Simulation summary

- wurtzite AlN (P63mc), Zr_Al–Ge_Al pair, charge +1, spin 1/2, about Cs symmetry, nucleus: N with 3 Al at 1.84 to 1.88 Å and 1 Zr at 2.14 Å, 2.14 Å from the atom with the most spin: hybrid DFT (HSE06) (remark: this charge is never the stable one) isotropic part of the nitrogen-14 hyperfine tensor 0.60 MHz, axial part b of the ¹⁴N hyperfine interaction (A∥ = a_iso + 2b) 2.04 MHz, e²Qq/h (¹⁴N) -0.56 MHz, electric field gradient asymmetry parameter 0.73, atomic spin population (Voronoi partitioning) 0.053 electrons, PAW-sphere p spin population of the atom 0.012 electrons
- wurtzite GaN, Li_Ga–As_N pair, charge +1, spin 1/2, about C1 symmetry, nucleus: N with 1 Li at 1.89 Å and 3 Ga at 1.90 to 1.93 Å, 2.75 Å from the atom with the most spin: DD-PBE0 on HSE06 geometries (remark: a lower, rearranged state exists) isotropic part of the nitrogen-14 hyperfine tensor 24.0 MHz, axial part b of the ¹⁴N hyperfine interaction (A∥ = a_iso + 2b) 8.07 MHz, e²Qq/h (¹⁴N) -1.14 MHz, atomic spin population (Voronoi partitioning) 0.160 electrons